MACE-MPA-0 (machine-learned potential) gives SnZrO$_4$ in Cmmm (-1% (010) biaxial strain) a volume of 12.8 Å³/atom.